First-principles data

r²SCAN+rVV10 gives the 119Sn nuclear gamma resonance (NGR) spectrum of Rb4SnS4 [P-43n] an average isomer shift relative to CaSnO3 or SnO2 of 1.25 mm/s.

r2SCAN meta-GGA gives the 119Sn nuclear gamma resonance (NGR) spectrum of Ni12GaSn3 [P4/mmm] an average isomer shift relative to CaSnO3 or SnO2 of 1.41 mm/s.

r²SCAN+rVV10 gives the 119Sn nuclear gamma resonance (NGR) spectrum of SnSeS [Pmn2_1] an average isomer shift relative to CaSnO3 or SnO2 of 1.23 mm/s.

r2SCAN meta-GGA predicts that the 119Sn Mössbauer spectrum of Ba2Sn3Ge [Pmm2] has an average isomer shift relative to CaSnO3 or SnO2 of 2.26 mm/s.

r2SCAN meta-GGA gives the 119Sn nuclear gamma resonance (NGR) spectrum of BaCoSn3 [I4mm] an average isomer shift relative to CaSnO3 or SnO2 of 2.19 mm/s.

r²SCAN+rVV10 predicts that the 119Sn Mössbauer spectrum of CaSn3Se4 [Pm] has an average isomer shift relative to CaSnO3 or SnO2 of 3.50 mm/s.

r2SCAN meta-GGA gives the 119Sn nuclear gamma resonance (NGR) spectrum of SrRhZnSn2 [P4/nmm] an average isomer shift relative to CaSnO3 or SnO2 of 1.81 mm/s.

r2SCAN meta-GGA predicts that the 119Sn nuclear gamma resonance (NGR) spectrum of Au4Sn5Bi [Immm] has an average isomer shift relative to CaSnO3 or SnO2 of 2.46 mm/s.